Calculated properties

crystal, symmetry, case, functional, remark, heat of formation [eV/atom]
YFeB, "P4/nmm, No. 129", -, rMS-RPBEl, doubtful, -0.4
Ta2MnAu9, "P4/mmm, No. 123", -, PET-OMat-S (machine-learned potential), -, 0.1
TiMo3S4Se4, "P3m1, No. 156", -, GAM, doubtful: it includes the strain energy of another functional's geometry, -0.4
Zr4SnC2Se, P-6m2, -, RPA@r2SCAN, -, -1.1
Sb2As2Se3Te3, "R3m, No. 160", -, rev-vdW-DF2, -, -0.1
Zr2MoGe2, "P4/mbm, No. 127", -, SG4, -, -0.8
Al3SbAs2, "P-3m1, No. 164", "P3m1 configuration, 33% heteroatomic pairs", SevenNet-0 (machine-learned potential), -, -0.2
La2LiAuIn4, "Amm2, No. 38", -, PET-OMat-S (machine-learned potential), -, -0.5